Calculated properties

[HSE06 on r2SCAN+rVV10 geometries] h-BN-like ZnS with 4.17% Ca substitution on the cation sublattice, layers constrained to be planar, zero pressure, one Zn₄₆Ca₂S₄₈ SQS (remark: not checked against measurements): highest occupied level relative to that of the wurtzite phase, aligned at the anions = 0.17 eV, conduction band edge position relative to the wurtzite conduction band edge, aligned at the anions = -0.67 eV